Computed values

Formula  Case  Theory  Distance from the Sb centre to the nearest ligand Cl atom [Å]  Longest Sb–Cl distance from the central atom to a ligand [Å]  Sb–N distance [Å]  Cl-Sb-Cl bond angle (min.) [deg]  Largest Cl–Sb–Cl bond angle [deg]  Smallest Cl–Sb–N bond angle [deg]
gaseous SbCl3(py)⁺  doublet, cation of: trichloro(pyridine)antimony  ωB97X-D3(BJ)  2.271  2.367  2.143  102  155  90